r²SCAN on HSE06 geometries predicts that interstitial Ti in diamond-cubic Ge in Fd-3m (at the measured lattice, charge +1, spin 3/2, about Td symmetry, nucleus: Ge with 4 Ge at 2.43 to 2.45 Å, 5.0 Å from the atom with the most spin, mean of 4 alike) (remark: the isotropic part lacks core polarization) has an isotropic ⁷³Ge hyperfine coupling a of -6.95 MHz and an axial ⁷³Ge hyperfine coupling b (A∥ = a + 2b) of 0.03 MHz. r²SCAN on HSE06 geometries predicts that the vacancy–silicon complex (V_Ge–Si_Ge) in rutile GeO2 in P42/mnm, no. 136 (charge -3, spin 1/2, about C1 symmetry, nucleus: Ge with 6 O at 1.77 to 1.95 Å, 3.55 Å from the atom with the most spin) (remark: the isotropic part lacks core polarization) has an isotropic ⁷³Ge hyperfine coupling a of 1.03 MHz and an axial ⁷³Ge hyperfine coupling b (A∥ = a + 2b) of -0.05 MHz.